DFT results

When the point defect Re_{Ni} in tetrataenite (NiFe) (1 in every 16 substituted) is calculated with DFT (PBEsol) (remark: doubtful), the density of states within about 0.4 eV of the Fermi energy is 0.895 states/eV per atom, the near-EF spin polarization is -17.78 %, the net spin magnetisation per cell is 47 μ_B and the maximum site-projected spin moment is 2.534 μ_B.
When the (100) surface of Sr2BeP2 (Cmc21, #36) (7.9 Å thick film) is calculated with HSEsol+SOC, the E_vac − E_VBM is 4.24 eV.
When K2Li2HfSe4 (C2/m, #12) is calculated with r2SCAN meta-GGA (remark: doubtful), the CBM effective mass is 0.48 m_e.
We ran DFT (PBEsol) on SrNi2Ga2 (I4/mmm, #139) and found that its E_form is -0.39 eV atom⁻¹.
We ran PBEsol+D3(BJ) on the point defect V_{La}^0 in BaLaAgS3 (P21/m, #11) (24-site supercell, all Δμ = 0 relative to the elemental phases) (remark: doubtful: it includes the strain energy of another functional's geometry) and found that its E_form is 8.83 eV.
We ran DD-r2SCANH on the point defect K_{Hg} (site 2 of 2) in Hg2Mo2O7 (P-1, #2) (1 in every 8 substituted) and found that its calculated energy of the lowest unoccupied state relative to the highest occupied state is 1.818 eV, its net spin magnetisation per cell is 1 μ_B and its maximum site-projected spin moment is 0.414 μ_B.
We ran DFT-LDA on KNaSr2Br6 (R3, #146) and found that its V/N is 33.5 Å3/atom.
When the (100) surface of LaPtAuAl2 (P4/nmm, #129) (4.4 Å thick film) is calculated with GAM (remark: doubtful: it includes the strain energy of another functional's geometry), the surface energy σ is 1.16 J/m².
When Zr-site vanadium in a sheet of Hf3Zr2Se10 (1 in every 4 substituted) is calculated with PBEsol+SOC (remark: doubtful: the moment doesn't fit the electron count, so bands are partly filled on this k-mesh), the net spin magnetisation per cell is 1.584 μ_B, the maximum site-projected spin moment is 1.534 μ_B and the largest absolute orbital contribution to an atom's magnetic moment is 0.057 μ_B.
We ran r2SCAN+rVV10 on Mg5GaSn (P4/mmm) and found that its density of states within about 0.4 eV of the Fermi energy is 0.268 states/eV per atom.
We ran PET-OMat-S (machine-learned potential) on a neutral Bi vacancy in cubic K3Bi (Fm-3m) (32-atom cell, K-rich) and found that its E_form is 0.89 eV.
We ran r2SCAN meta-GGA on the (101) surface of Y5PtZn4 (P4/mmm, #123) (10.4 Å thick film) and found that its surface energy σ is 1.35 J/m².
We ran AM05 on Mn3O4 (I41/a) and found that its maximum site-projected spin moment is 4.282 μ_B. In the lab, Mn3O4 (hausmannite, I41/amd) shows an ordered moment of 3.78 μB (for Mn, 29 K, tetrahedral A site).
When the (11-20) surface of MgLa2MnO6 (R-3, #148) (8.2 Å thick film) is calculated with r2SCAN meta-GGA, the surface energy σ is 1.33 J/m².
We ran DFT (PBEsol) on SrCoSi (P4/nmm, #129) and found that its V/N is 21.9 Å3/atom.
We ran SCAN+rVV10 on NaRuBi2O6 (R3) and found that its density of states within about 0.4 eV of the Fermi energy is 0.484 states/eV per atom.
When FePt2Au (P4/mmm, #123) is calculated with DFT (PBEsol), the E_form is -0.11 eV atom⁻¹.
We ran HSE06 hybrid DFT on CaSi3 (I4/mmm, #139) and found that its density of states within about 0.4 eV of the Fermi energy is 0.281 states/eV per atom.
We ran r2SCAN meta-GGA on Cd2SnPbP3Sb (P1, #1) and found that its average distance from Pb to its 4 nearest neighbors is 2.701 Å.
We ran N12-SX on the (100) surface of BiGaO3 (Pnma, #62) (8.4 Å thick film) and found that its calculated Eg (direct) is 3.674 eV.
When the (100) surface of YFe2BSi (I4mm, #107) (3.7 Å thick film) is calculated with DFT (PBEsol) (remark: doubtful), the near-EF spin polarization is -13.28 %.
We ran HSE12s on AuInBi (P63mc, #186) and found that its calculated Eg is 0.00 eV.
When the (110) surface of Ta5Mo4Co (P4/mmm, #123) (4.5 Å thick film) is calculated with r2SCAN meta-GGA (remark: doubtful), the density of states within about 0.2 eV of the Fermi energy is 1.180 states/eV per atom.
We ran HSEsol on the (110) surface of Y2PtAg (P4/mmm, #123) (7.4 Å thick film) (remark: doubtful) and found that its density of states within about 0.2 eV of the Fermi energy is 0.559 states/eV per atom.
We ran SCAN+rVV10 on the (100) surface of K3OBr (P4/mbm, #127) (10.9 Å thick film) and found that its electron affinity (EA) is 0.79 eV.
We ran r2SCAN+D4 on the point defect H_{i}^0 in CaLa2Se4 (P2/m, #10) (cell size N_atoms = 28) and found that its calculated widest band gap in the vicinity of the Fermi level is 1.731 eV and its calculated energy of the lowest unoccupied state relative to the highest occupied state is 0.000 eV.
When NbW3Co8 (P-4m2) is calculated with HISS, the magnetization M is 1.41 Bohr magnetons per atom.
When the point defect Pd_{Zr}^0 in ZrIr2Pd (P4/mmm, #123) (32-site supercell, all Δμ = 0 relative to the elemental phases) is calculated with r2SCAN-L (remark: doubtful: it includes the strain energy of another functional's geometry), the E_form is 4.00 eV.
When the (010) surface of Ca2Zn3Al (Cm, #8) (4.5 Å thick film) is calculated with SOGGA, the density of states within about 0.2 eV of the Fermi energy is 0.694 states/eV per atom.
We ran MACE-MPA-0 (machine-learned potential) on the point defect Sn_{Sb} in Li3SbS4 (lithium thioantimonate) (I-42m, #121) (1 in every 8 substituted) and found that its substitutional energy is -0.31 eV.
We ran DFT (PBEsol) on the (010) surface of BaMgS2 (Pmmn, #59) (12.5 Å thick film) and found that its surface energy σ is 0.53 J/m².
We ran r2SCAN+rVV10 on the point defect Pd_{Pt} in Ir2Pt (I4/mmm, #139) (1 in every 9 substituted) and found that its substitutional energy is 0.11 eV.